First-principles data

Calculations on PbHf4Zr3O16 [P1] (start: r²SCAN, carriers: electrons) with G0W0@r2SCAN, with spin-orbit coupling where it matters, averaged at 300 K yield a mean effective mass of conduction electrons from one-shot GW of 6.01 mₑ.
With G0W0@r2SCAN, with spin-orbit coupling where it matters, averaged at 300 K, over all directions, we obtain for monoclinic HfY2CaSe6 [C2/m] (start: r²SCAN, carriers: electrons) a mean effective mass of conduction electrons from one-shot GW of 0.68 mₑ.
Calculations on rhombohedral Rb3BO3 [R-3c] (start: r²SCAN, carriers: both) with G0W0@r2SCAN, with spin-orbit coupling where it matters, averaged at 300 K yield a mean effective mass of conduction electrons from one-shot GW of 0.57 mₑ and an average hole effective mass (G0W0) of 6.00 mₑ.
Calculations on triclinic SnZn16Si15N32 [P1] (start: r²SCAN, carriers: electrons) with G0W0@r2SCAN, with spin-orbit coupling where it matters, averaged at 300 K yield a mean effective mass of conduction electrons from one-shot GW of 0.33 mₑ.